Computed values

Mn5/Ag(111) (lowest-energy geometry found, no chemical reaction with the support) was studied in RPBE (remark: the same calculation in r2SCAN+rVV10 missed its lab check), where its island binding energy per atom with respect to well-separated adatoms (> 0 if bound) equals 0.55 eV, its energy to remove one atom from the cluster as an isolated adatom equals 0.81 eV, its energy released per atom on forming the adsorbed cluster from free gas-phase atoms (positive if exothermic) equals 1.95 eV and its E_3 + E_2 − E$_N$ (adsorbed clusters, N the total number of atoms) equals 1.23 eV.
a 6-atom In cluster on the hydroxylated m-HfO$_2$ ($\bar{1}$11) surface, with terminal and bridging OH coverages of 2.3 and 2.3 nm⁻² (lowest-energy geometry found, no chemical reaction with the support) was studied in rev-vdW-DF2 (remark: the same calculation in r2SCAN+rVV10 missed its lab check), where its island binding energy per atom with respect to well-separated adatoms (> 0 if bound) equals 0.42 eV, its energy to remove one atom from the cluster as an isolated adatom equals 0.70 eV, its energy released per atom on forming the adsorbed cluster from free gas-phase atoms (positive if exothermic) equals 1.79 eV, its E_4 + E_2 − E$_N$ (adsorbed clusters, N the total number of atoms) equals 0.95 eV and its E_3 + E_3 − E$_N$ (adsorbed clusters, N the total number of atoms) equals 1.14 eV.
Within HSE06+D3(BJ)//r2SCAN+rVV10, Co_2/Si$_{0.5}$Ge$_{0.5}$(100)-p(2×2), bare, buckled dimers (most stable structure found, including reactions with the surface) (remark: the same calculation in r2SCAN+rVV10 missed its lab check; an atom lies within the surface; it reacts with the surface, and a lower structure may well be missing) is found to have an island binding energy per atom with respect to well-separated adatoms (> 0 if bound) of 0.48 eV and an energy released per atom on forming the adsorbed cluster from free gas-phase atoms (positive if exothermic) of 2.79 eV.
Re6/Ta(110) (lowest-energy geometry found, no chemical reaction with the support) was studied in r2SCAN+rVV10 (remark: this method missed its lab check), where its island binding energy per atom with respect to well-separated adatoms (> 0 if bound) equals 0.29 eV, its energy to remove one atom from the cluster as an isolated adatom equals 0.72 eV, its per-atom energy with the bulk metal as zero equals 0.67 eV, its energy released per atom on forming the adsorbed cluster from free gas-phase atoms (positive if exothermic) equals 7.29 eV, its E_4 + E_2 − E$_N$ (adsorbed clusters, N the total number of atoms) equals 1.27 eV and its E_3 + E_3 − E$_N$ (adsorbed clusters, N the total number of atoms) equals 1.39 eV.